Computed values

Al5 Cu2 Ni3 in R-3m | r2SCAN meta-GGA | ρ 5.99 g/cc | formation energy with respect to competing phases 19 meV/atom | cohesive energy per atom 4.48 eV per atom | electronic density of states at the Fermi level N(E$_{F}$) 0.27 per eV per atom
Sc4Si3 in I-43d | r²SCAN+rVV10 | average volume per atom 19 A^3/atom
As2 Hf3 in Pnma | r2SCAN meta-GGA | ρ 11.75 g/cc | formation energy with respect to competing phases -13 meV/atom | cohesive energy per atom 5.99 eV per atom | electronic density of states at the Fermi level N(E$_{F}$) 0.40 per eV per atom
lambda-tantalum pentoxide | r2SCAN meta-GGA | ΔH$_{f}$ -3.1 eV per atom [experiment: Ta2O5 (β, orthorhombic): formation enthalpy -2047.3 kJ/mol]
Ba2 Ca1 I2 O2 in I4/mmm | DD-r²SCANH with spin-orbit coupling | DD-r²SCANH E$_{g}$(min. direct) − E$_{g}$(fundamental) 0.15 eV
Ni21Cd2In4SbN7 in P4/mmm | r2SCAN meta-GGA | net spin moment 0.0 μB/atom
Cr1 Fe1 Li2 O4 in Imma | r²SCAN+U | ρ 4.33 g/cc | formation energy with respect to competing phases 14 meV/atom
Ga2Nb3O8 in P63mc, (0001) surface | r2SCAN meta-GGA (remark: on the first side of (0001), next to Ga and O) | r²SCAN barrier height E$_{b}$ for dissociative chemisorption of gaseous H$_{2}$ 0.32 eV | E$_{TS}$(H$_{2}$ dissociation, r²SCAN) 0.32 eV | adsorption energy ΔE$_{ads}$ of H$_{2}$ dissociated into neighboring fragments, calculated with r2SCAN -1.12 eV